Simulation summary

With r²SCAN, we obtain for orthorhombic Na₂O₄PRb (space group No. 31) a magnetization M of 0.0 Bohr magnetons per atom.

With r²SCAN, we obtain for hexagonal AuSi₃Sr₂ (space group No. 191) a magnetization M of 0.0 Bohr magnetons per atom.